Calculated properties

| crystal | symmetry | system | method | strain normal to the (0001) plane [%] |
|---|---|---|---|---|
| rhombohedral BiNbLi2O6 | R3, rhombohedral | ε_biax = +1% in the (0001) plane | DFT (PBEsol) | 0.027 |
| nevskite (BiSe) | - | ε_biax = +0.5% in the (0001) plane | r²SCAN+D3(BJ) | -0.654 |
| trigonal AlBN2 | P3m1, trigonal | ε_biax = -1.2% in the (0001) plane | DFT (PBE) | 0.406 |
| rhombohedral Ti4CN3 | R-3m, rhombohedral | ε_biax = +0.75% in the (0001) plane | DFT (PBEsol) | -0.471 |
| rhombohedral Fe3Y | R-3m, rhombohedral | ε_biax = -1.6% in the (0001) plane | DFT (PBE) | 1.060 |
| WMoN2 | P3m1 | +2% biaxial strain in the (0001) plane | DFT (r2SCAN) | -1.173 |
| trigonal SnSi2 | P3m1, trigonal | ε_biax = -3.6% in the (0001) plane | DFT (PBE) | 2.338 |
| Al4Se3S | P3m1 | +0.8% biaxial strain in the (0001) plane | r²SCAN+D3(BJ) | -0.417 |
| hexagonal IrRu | P-6m2, hexagonal | ε_biax = -3% in the (0001) plane | DFT (PBEsol) | 1.710 |
| delta2-MoN | - | ε_biax = +3% in the (0001) plane | DFT (PBE) | -1.699 |
| 1T-NiTe2 | - | ε_biax = -2% in the (0001) plane | PBE+D3(BJ) | 2.357 |
| rhombohedral ordered Sn0.25Si0.75 | R3m, rhombohedral | ε_biax = +1.5% in the (0001) plane | DFT (PBEsol) | -0.720 |
| rhombohedral Ti4MgO8 | R-3m, rhombohedral | ε_biax = -0.8% in the (0001) plane | DFT (r2SCAN) | 0.566 |
| trigonal K3Sb2Cl9 | P321, trigonal | ε_biax = -1.5% in the (0001) plane | DFT (r2SCAN) | 1.064 |
| hexagonal TiSiC2 | P6_3mc, hexagonal | ε_biax = -2% in the (0001) plane | DFT (PBE) | 1.718 |
| InAl5N5Sb | P3m1 | -1% biaxial strain in the (0001) plane | DFT (PBEsol) | 0.993 |
| trigonal TaSnTiS6 | P3m1, trigonal | ε_biax = +2% in the (0001) plane | r²SCAN+D3(BJ) | -1.090 |
| trigonal ordered ZnS0.5Se0.5 | P3m1, trigonal | ε_biax = +3% in the (0001) plane | DFT (PBEsol) | -1.787 |
| rhombohedral ScLa3O6 | R3, rhombohedral | ε_biax = +0.8% in the (0001) plane | DFT (PBEsol) | -0.654 |
| hexagonal MoZrN2 | P-6m2, hexagonal | ε_biax = -0.75% in the (0001) plane | DFT (PBEsol) | 0.425 |
| BaHfN2 | R3m | +1.2% biaxial strain in the (0001) plane | DFT (PBEsol) | -0.635 |
| rhombohedral Co4Mn3 | R-3m, rhombohedral | ε_biax = -2% in the (0001) plane | DFT-LDA | 0.957 |
| Al2SeS | P3m1 | +1.5% biaxial strain in the (0001) plane | r²SCAN+D3(BJ) | -0.847 |
| HfReS2Se2 | P-6m2 | +3.6% biaxial strain in the (0001) plane | rev-vdW-DF2 | -1.148 |